Task: estimate the r2SCAN result for V substituting for Si at the 90° Shockley partial in silicon in Fd-3m, cubic (Burgers vector 1/6⟨112⟩, line along ⟨110⟩, glide plane (111), core structure: glide set, with the double-period reconstruction, one defect per 15.4 Å of line) (remark: this method missed its lab check).
Answer: dislocation binding energy for a Fermi level 0.07 eV above the valence band maximum, positive if attractive 1.04 eV and dislocation binding energy for a Fermi level 0.59 eV above the valence band maximum, positive if attractive 0.93 eV

Task: estimate the r2SCAN result for Mg_Ga at the Ga core of the perfect 60° dislocation in gallium arsenide in F-43m, cubic (Burgers vector 1/2⟨110⟩, line along ⟨110⟩, glide plane (111), core structure: glide set, with a 5/7 ring and a single period, one defect per 16.0 Å of line) (remark: this method missed its lab check in Si; includes the potential of a charged line, which depends on the cell).
Answer: dislocation binding energy for a Fermi level 0.16 eV above the valence band maximum, positive if attractive 0.68 eV and dislocation binding energy for a Fermi level 0.72 eV above the valence band maximum, positive if attractive 0.68 eV

Q: What does r2SCAN give for Ti_Si at the Si core of the basal-plane 90° Shockley partial dislocation in silicon carbide in P63mc, hexagonal (4H polytype, Burgers vector 1/3⟨1-100⟩, line along ⟨11-20⟩, glide plane (0001), core structure: glide set, with the single-period reconstruction, one defect per 12.3 Å of line) (remark: this method missed its lab check in Si)?
A: The dislocation binding energy for a Fermi level 0.51 eV above the valence band maximum, positive if attractive is 1.23 eV and the dislocation binding energy for a Fermi level 2.07 eV above the valence band maximum, positive if attractive is 0.72 eV.